Crystal & Space group & System & Method & Remark & Substitutional energy [eV] \\
\hline
L12 Ag$_3$In & - & $\mathrm{As_{In}}$, substitution level 1/8 & PBEsol+SOC & - & 0.60 \\
La2ScPt2 & P4/mbm & Co substituting for Pt, 1 in 12 & r²SCAN & - & 2.84 \\
tetragonal Sr$_2$ZnTe$_2$F$_2$ & #115 & $\mathrm{In_{Zn}}$, substitution level 1/4 & HSE06 & doubtful: it includes the strain energy of another functional's geometry & 1.37 \\
LaSc3Al8 & P3m1 & Hf substituting for Sc (next to 12 Al, 1 La and 3 Sc), 1 in 9 & MACE-MPA-0 (machine-learned potential) & - & 0.31 \\
orthorhombic BaCd$_2$ & #74 & $\mathrm{Sr_{Ba}}$, substitution level 1/8 & vdW-DF3-opt1 & doubtful: it includes the strain energy of another functional's geometry & 0.02 \\
tetragonal ZrCuSi$_2$ & #129 & $\mathrm{Li_{Cu}}$, substitution level 1/8 & PBEsol & - & 0.30 \\
orthorhombic ordered In$_{0.25}$Ga$_{0.75}$N & #25 & $\mathrm{O_{N}}$ (next to 2 Ga and 2 In), substitution level 1/16 & rMS-RPBEl & doubtful: it includes the strain energy of another functional's geometry & -1.75 \\
TiNiSnS$_3$ & - & $\mathrm{Bi_{Sn}}$ in a sheet, substitution level 1/6 & r²SCAN & - & -0.05 \\